First-principles data

Formula	Space group	System	Method	Result
HfNiSi2	Pmn21	(100)-oriented surface, 5.7 Å thick	DFT (PBEsol)	work function 4.31 eV
CrB-type vanadium monoboride	-	(001)-oriented surface, 10.4 Å thick	DFT (PBE)	density of states within about 0.2 eV of the Fermi level 0.479 states/eV per atom